Compound, Space group, System, Functional, Remark, Result
rhombohedral ordered Cd₀.₅Zn₀.₅Se₀.₅Te₀.₅, R3m, -0.8% (101̄0) biaxial strain, DFT-LDA, -, strain energy 0.981 meV per atom; mean in-plane normal stress in the tension-positive convention -0.700 GPa
Bi2ScAlO6, R3, +0.75% biaxial strain in the (0001) plane, GGA-PBEsol, -, strain energy 1.417 meV per atom; mean in-plane normal stress in the tension-positive convention 2.451 GPa
monoclinic TiZr₂S₂Se₄, C2/m, +0.75% (010) biaxial strain, r2SCAN+D3(BJ), -, strain energy 0.715 meV per atom; mean in-plane normal stress in the tension-positive convention 0.641 GPa
monoclinic Cd₂HfO₄, C2/m, "+2.25% biaxial strain parallel to (001), zero out-of-plane strain", GGA-PBEsol, -, strain energy 8.673 meV per atom; mean in-plane normal stress in the tension-positive convention 4.386 GPa
SrAl2O4, C2, -1.5% biaxial strain in the (010) plane, rigid-ion Morse (force field), -, strain energy 2.125 meV per atom; mean in-plane normal stress in the tension-positive convention -1.707 GPa
4H-SiC, -, -1% (112̄0) biaxial strain, MEAM (force field), -, strain energy 3.239 meV per atom; mean in-plane normal stress in the tension-positive convention -5.054 GPa
monoclinic ordered CdSe₀.₂₅Te₀.₇₅, Pm, "-1.5% biaxial strain parallel to (001), zero out-of-plane strain", r²SCAN, -, strain energy 4.682 meV per atom; mean in-plane normal stress in the tension-positive convention -1.535 GPa
trigonal SrLaAu₂P₂, P3̄m1, "ε_[112̄0] = -2.4%, uniaxial", PET-OMAD-S (machine-learned potential), -, "strain energy 4.986 meV per atom; uniaxial stress (+ tensile, − compressive) -3.086 GPa"
tetragonal Cs₂MgH₄, I4/mmm, "ε_[100] = +0.8%, uniaxial", DFT-LDA, -, "strain energy 0.100 meV per atom; uniaxial stress (+ tensile, − compressive) 0.308 GPa"
orthorhombic MnTe, Cmc2₁, "uniaxial strain ∥ [100]: +2.4%, transverse dimensions constant", MACE-MPA-0 (machine-learned potential), doubtful, "strain energy 3.118 meV per atom; uniaxial stress (+ tensile, − compressive) 1.280 GPa"
rhombohedral ordered IrPTe₀.₇₅S₀.₂₅, R3, +3% (0001) biaxial strain, r²SCAN, -, strain energy 27.78 meV per atom; mean in-plane normal stress in the tension-positive convention 7.911 GPa
orthorhombic Rb₂LiBi, Cmcm, +1% (001) biaxial strain, r²SCAN, -, strain energy 0.604 meV per atom; mean in-plane normal stress in the tension-positive convention 0.230 GPa
trigonal ordered Ga₀.₅Al₀.₅As, P3m1, "+1.5% biaxial strain parallel to (0001), zero out-of-plane strain", optPBE-vdW, -, strain energy 4.940 meV per atom; mean in-plane normal stress in the tension-positive convention 2.218 GPa
orthorhombic LaScO3, Pnma, +1.2% uniaxial strain along [010], r2SCAN+D3(BJ)-ATM, -, "strain energy 1.228 meV per atom; uniaxial stress (+ tensile, − compressive) 2.443 GPa"
half-Heusler NbIrGe, -, "ε_[111] = -1.5%, uniaxial", GGA-PBEsol, -, "strain energy 3.327 meV per atom; uniaxial stress (+ tensile, − compressive) -3.879 GPa"
trigonal LiZrSe₂, P3̄m1, "ε_[0001] = +1.5%, uniaxial", MACE-MPA-0 (machine-learned potential), -, "strain energy 1.309 meV per atom; uniaxial stress (+ tensile, − compressive) 1.362 GPa"
orthorhombic ordered Cd₀.₂₅Hg₀.₇₅S₀.₂₅Te₀.₇₅, Amm2, "+1.6% biaxial strain parallel to (001), zero out-of-plane strain", GGA-PBEsol, -, strain energy 4.655 meV per atom; mean in-plane normal stress in the tension-positive convention 1.403 GPa
rhombohedral Al₂O₃, R3m, +1.2% (101̄0) biaxial strain, GGA-PBEsol, -, strain energy 2.745 meV per atom; mean in-plane normal stress in the tension-positive convention 4.034 GPa
dehydroxylated pyrophyllite (Al₂Si₄O₁₁), P1̄, +0.75% (001) biaxial strain, rVV10, -, strain energy 1.251 meV per atom; mean in-plane normal stress in the tension-positive convention 2.052 GPa
trigonal ordered Hg₀.₂₅Zn₀.₇₅Se₀.₅Te₀.₅, P3m1, "ε_[112̄0] = -1.5%, uniaxial", Stillinger-Weber (force field), -, "strain energy 1.377 meV per atom; uniaxial stress (+ tensile, − compressive) -1.135 GPa"
stannite Cu2ZnGeS4, I-42m, +1.6% uniaxial strain along [001], r²SCAN, -, "strain energy 0.938 meV per atom; uniaxial stress (+ tensile, − compressive) 1.031 GPa"
sphalerite-type CdTe, -, "ε_[001] = +3%, uniaxial", Stillinger-Weber (force field), -, "strain energy 3.100 meV per atom; uniaxial stress (+ tensile, − compressive) 0.975 GPa"
alpha-V₂O₅, -, "uniaxial strain ∥ [010]: +4.5%, transverse dimensions constant", r²SCAN, -, "strain energy 15.62 meV per atom; uniaxial stress (+ tensile, − compressive) 8.476 GPa"
orthorhombic NaBO₂, Cmc2₁, "ε_[010] = -3%, uniaxial", r²SCAN, -, "strain energy 1.898 meV per atom; uniaxial stress (+ tensile, − compressive) -1.453 GPa"